According to a dielectric-dependent hybrid with spin–orbit coupling, the BaSnO₃/LaYO₃ interface, strained to BaSnO₃ (001) (remark: this method failed a lab check: barrier for electrons) has a ΔEc (LaYO₃ relative to BaSnO₃) of 4.377 eV.

At the r2SCAN+rVV10 with HSE06 band edges level, CaCd₂As₂ (10-11) [P-3m1] deposited on AuI (001) [P4₂/ncm] shows a ΔEv (CaCd₂As₂ relative to AuI) of 1.25 eV and a ΔEc (CaCd₂As₂ relative to AuI) of 0.05 eV.

According to HSE06 with spin–orbit coupling, the Al₀.₅₆₂₅Ga₀.₄₃₇₅As₀.₀₆₂₅Sb₀.₉₃₇₅/InAs₁₋ₓPₓ (x = 0.375) interface, strained to In₀.₁₂₅Ga₀.₈₇₅Sb (110) has a ΔEc (InAs₀.₆₂₅P₀.₃₇₅ relative to Al₀.₅₆₂₅Ga₀.₄₃₇₅As₀.₀₆₂₅Sb₀.₉₃₇₅) of -1.240 eV, a ΔEv (Al₀.₅₆₂₅Ga₀.₄₃₇₅As₀.₀₆₂₅Sb₀.₉₃₇₅ relative to InAs₀.₆₂₅P₀.₃₇₅) of 0.424 eV, a calculated band gap Eg of Al₀.₅₆₂₅Ga₀.₄₃₇₅As₀.₀₆₂₅Sb₀.₉₃₇₅ of 1.144 eV and a calculated band gap Eg of InAs₀.₆₂₅P₀.₃₇₅ of 0.328 eV.

According to r2SCAN, a LaSi₂/SiGe (001) stack has an areal energy density of the interface of 0.76 J m⁻².

According to r2SCAN, a PdSi/Si (001) stack, with segregated Zr has an areal energy density of the interface of 0.74 J m⁻².

According to r2SCAN with HSE06 band edges, Ni4B3 on 3C-SiC(001) (remark: this method failed its lab check) has an n-SBH of 0.50 eV and a p-SBH of 1.73 eV.

At the r2SCAN with hybrid band edges level, amorphous Al0.9Si0.1O0.94N0.4 on 4H-SiC (remark: a learned potential made the glass; this method failed a lab check: barrier for electrons) shows a ΔEc (Al₀.₉Si₀.₁O₀.₉₄N₀.₄ relative to 4H-SiC) of 0.923 eV.

At the r2SCAN+rVV10 with HSE06 band edges level, PrSF (001) [P4/nmm] deposited on CdTe (100) [F-43m] (remark: 4f levels left out) shows a ΔEv (PrSF relative to CdTe) of -1.66 eV and a ΔEc (PrSF relative to CdTe) of -0.88 eV.